Simulation summary

[r2SCAN+rVV10] SiMe3Cl adsorbed on bare rutile SnO2(110), molecular adsorption, coverage 0.78 nm⁻² (remark: at best metastable, as a reacted form is lower in r2SCAN+rVV10): shortest bond from adsorbate Cl to surface Sn = 2.69 Å, largest change in Si-Cl bond length on adsorption = 0.071 Å, largest change in Si-C bond length on adsorption = -0.017 Å